Q: What does HSE06 hybrid DFT give for P on Si's site next to P on Si's site in α-quartz SiO2 (P3221) (net spin 1 μB at charge -1 and 0 μB at charge -2, in a metastable form at charge -1) (remark: one charge is never the lowest (negative U); one vibration describes it poorly; such barriers missed their lab check, and real ones can be far lower)?
A: The classical electron-capture energy barrier from the crossing of the configuration-coordinate curves, initial charge -1 is 0.09 eV, the Marcus-theory energy barrier to electron capture, initial charge -1 is 0.02 eV and the Marcus hole-capture barrier, q = -2 is 2.02 eV.

Q: What does r2SCAN meta-GGA give for an O atom (bonded to 2 Ga and 1 Zn; 3.07 Å from the defect) at an O vacancy holding one H (charge -1; as H on metal; the missing O was bonded to 3 Ga; nearest metals Ga at 1.6 Å, Ga at 1.7 Å, Ga at 2.2 Å, Zn at 3.3 Å and Ga at 3.5 Å) in a-GaZnO (Ga:Zn = 2:1) (remark: not checked against measurements; a learned potential made the glass; metals trap two of the electrons; without the cell's charged background, about 0.2 eV higher per unit of positive charge; with the core hole its sign may differ)?
A: The initial-state O 1s core-level binding energy shift relative to the O average in the defect-free film is -0.01 eV and the O 1s binding energy shift in the initial-state approximation, relative to the same atom without the defect is -0.32 eV.